First-principles data

PET-OMAD-S (machine-learned potential) predicts that WMo7N8 in P3m1 (-1.5% biaxial strain in the (0001) plane) has an E_strained − E_unstrained of 7.721 meV/atom and a mean in-plane stress (negative in compression) of -8.596 GPa.
PET-OMAD-S (machine-learned potential) predicts that tetragonal SrC2 in I4/mmm (-1.5% axial strain in the [110] direction) has an E_strained − E_unstrained of 1.194 meV/atom and a σ_uniaxial (tensile > 0) of -1.445 GPa.
PET-OMAD-S (machine-learned potential) gives Pt3NiSi4 in Pm (+1% biaxial strain in the (001) plane) an E_strained − E_unstrained of 2.353 meV/atom and a mean in-plane stress (negative in compression) of 2.594 GPa.
MEAM (force field) predicts that wurtzite AlN ((0001) biaxial strain, ε = +0.5%) has an E_strained − E_unstrained of 0.579 meV/atom and a mean in-plane stress (negative in compression) of 1.748 GPa.
PBE+D3 predicts that Te-I (+2% axial strain in the [1-100] direction) has an E_strained − E_unstrained of 1.669 meV/atom and a σ_uniaxial (tensile > 0) of 0.675 GPa.
rSCAN predicts that ordered Ge0.75Si0.25 in P3m1 (-1.5% axial strain in the [0001] direction) has an E_strained − E_unstrained of 2.983 meV/atom and a σ_uniaxial (tensile > 0) of -2.873 GPa.
PBE gives Pd1 Pt2 Te3 in Cmc21 (+2% biaxial strain in (001), no Poisson relaxation) (remark: doubtful) an E_strained − E_unstrained of 11.95 meV/atom.
PET-OMat-S (machine-learned potential) predicts that corundum-type Ga2O3 ((0001) biaxial strain, ε = -1%) has an E_strained − E_unstrained of 2.690 meV/atom and a mean in-plane stress (negative in compression) of -4.310 GPa.
PBE gives Ga2NP in P-4m2 (-1.2% uniaxial strain along [100]) an E_strained − E_unstrained of 1.242 meV/atom and a σ_uniaxial (tensile > 0) of -2.112 GPa.
PET-OMat-S (machine-learned potential) gives C1 N1 Nb1 Ta1 in P3m1 ((11-20) biaxial strain, ε = +1.2%) an E_strained − E_unstrained of 2.694 meV/atom and a mean in-plane stress (negative in compression) of 2.900 GPa.
PBEsol predicts that B1 LaAs ([110] axis strained by +1.5%, remaining dimensions unchanged) has an E_strained − E_unstrained of 2.351 meV/atom and a σ_uniaxial (tensile > 0) of 1.793 GPa.
SevenNet-l3i5 (machine-learned potential) predicts that V2CSi in R-3m (+2.25% biaxial strain in the (0001) plane) has an E_strained − E_unstrained of 7.406 meV/atom and a mean in-plane stress (negative in compression) of 4.534 GPa.
PBEsol gives Cd2 Mg1 S4 Zn1 in P3m1 ((0001) biaxial strain, ε = +1.5%) an E_strained − E_unstrained of 2.961 meV/atom and a mean in-plane stress (negative in compression) of 1.518 GPa.
PBEsol predicts that SnSi5C6 in P3m1 (-2% uniaxial strain along [1-100]) has an E_strained − E_unstrained of 5.754 meV/atom and a σ_uniaxial (tensile > 0) of -8.140 GPa.
MACE-MPA-0 (machine-learned potential) predicts that TiWTe8 in P422 (+1.2% biaxial strain in the (001) plane) has an E_strained − E_unstrained of 2.451 meV/atom and a mean in-plane stress (negative in compression) of 1.069 GPa.
PBEsol predicts that Si2N2O in Cmc21 (-3.6% biaxial strain in the (010) plane) has an E_strained − E_unstrained of 30.99 meV/atom and a mean in-plane stress (negative in compression) of -11.26 GPa.
PET-OMat-S (machine-learned potential) gives Ir1 Mn3 Mo3 Pt1 in Pm ((001) biaxial strain, ε = +3%) an E_strained − E_unstrained of 21.49 meV/atom and a mean in-plane stress (negative in compression) of 7.097 GPa.
LDA predicts that Hg2 Se3 Te1 Zn2 in Pm (-2.4% axial strain in the [100] direction) has an E_strained − E_unstrained of 3.279 meV/atom and a σ_uniaxial (tensile > 0) of -1.620 GPa.
GFN1-xTB (tight binding) predicts that Al1 As6 Ga5 in P3m1 ([1-100] axis strained by +1.6%, remaining dimensions unchanged) has an E_strained − E_unstrained of 1.710 meV/atom and a σ_uniaxial (tensile > 0) of 1.502 GPa.
MEAM (force field) predicts that Co1 Mn1 Ni2 in Pmmm (+0.5% axial strain in the [100] direction) has an E_strained − E_unstrained of 0.179 meV/atom and a σ_uniaxial (tensile > 0) of 1.008 GPa.
MACE-MPA-0 (machine-learned potential) predicts that H3Cu2O3Cl in R-3m (+2.4% biaxial strain in the (10-10) plane, other dimensions held) has an E_strained − E_unstrained of 4.096 meV/atom and a mean in-plane stress (negative in compression) of 2.417 GPa.
rigid-ion Morse (force field) gives Ba2 O6 Sn1 Zr1 in Fm-3m ([001], [110] shear strain component = +2.4%) an E_strained − E_unstrained of 2.329 meV/atom and a tangential stress of 2.160 GPa.
PBE gives beta-GeTe ((001) biaxial strain, ε = +3%) (remark: doubtful) an E_strained − E_unstrained of 20.10 meV/atom.
PET-OMat-S (machine-learned potential) gives Al1 As1 In1 P1 in Pmm2 (+3% biaxial strain in (001), no Poisson relaxation) an E_strained − E_unstrained of 18.49 meV/atom and a mean in-plane stress (negative in compression) of 3.737 GPa.